Simulation summary

Q: What does DFT (PBE) give for the MgCdZn₂S₄ (112̄0) surface (space group No. 156) (6.0 Å film)?
A: The E_vac − E_CBM is 3.6 eV.

Q: What does DFT (PBEsol) give for the Ba₂LaNbO₆ (010) surface (space group No. 12) (12.3 Å film)?
A: The E_vac − E_CBM is 1.8 eV.

Q: What does DFT (PBEsol) give for the (100) surface of ZrTiO4 (space group Pmma) (5.8 Å film)?
A: The E_vac − E_CBM is 4.3 eV.

Task: estimate the DFT (PBE) result for the Sn₂Sb₂SeTe₄ (010) surface (space group No. 8) (6.1 Å film).
Answer: E_vac − E_CBM 3.7 eV

Task: estimate the HSE06 hybrid DFT result for a slab model of the (110) surface of cesium iodide (about 10 Å thick).
Answer: E_vac − E_CBM 1.4 eV

Q: What does HSE06@PBE give for the HZO (010) surface (space group No. 11) (3.6 Å film)?
A: The E_vac − E_CBM is 1.8 eV.

Q: What does HSE06@PBE give for the aluminum monoxycarbide (112̄0) surface (space group No. 187) (8.6 Å film)?
A: The E_vac − E_CBM is 2.4 eV.

Q: What does DFT-LDA give for the Ga₃P₂As (010) surface (space group No. 44) (17.5 Å film)?
A: The E_vac − E_CBM is 4.4 eV.